## ordered Sr0.5Ca0.5Pd2As2 (C2/m, no. 12), on the lattice of SrCaNi4As4
DFT-PBE results
calculated band gap: 0.00 eV

## FeF2 (iron(II) fluoride) (P4_2/mnm, no. 136), +2% uniaxial strain along [110], other dimensions held
DFT (LDA) results
remark: not the ground state
calculated band gap: 0.00 eV